First-principles data

According to G0W0 from r²SCAN, before the exciton, SrCaSi2F12 (P2) has a computed G0W0 band gap without excitonic effects of 12.71 eV.